Calculated properties

| crystal | symmetry | functional | E_form [eV per atom] | measured |
|---|---|---|---|---|
| UAu3Si | I4mm | PBE | -0.2 | - |
| K3Cu8S8 | C2/m | r2SCAN+rVV10 | -0.6 | - |
| MnNb4N5 | Cm | r2SCAN | -1.2 | - |
| RbVF3 | P6_3/mmc | PBE | -2.6 | - |
| Lu2HfH2O4 | P-3m1 | r2SCAN | -2.9 | - |
| GdCl3 | P63/m | r2SCAN | -2.6 | formation enthalpy = -245.5 kcal/mol (298 K) |
| mercury tungstate (HgWO4) | Pnc2 | r2SCANh | -1.6 | HgWO4 (C2/c): formation enthalpy = -937 kJ/mol (298 K) |
| Nb7O12 | R-3 | r2SCAN | -2.5 | - |
| Li5PtO6 | C2/m | r2SCAN | -1.5 | - |
| Th4Ni3Pt | Amm2 | r2SCAN | -0.6 | - |
| Mg2ZnN2 | C2/c | r2SCAN | -0.6 | - |
| CsBaBi | P-62m | r2SCAN | -0.8 | - |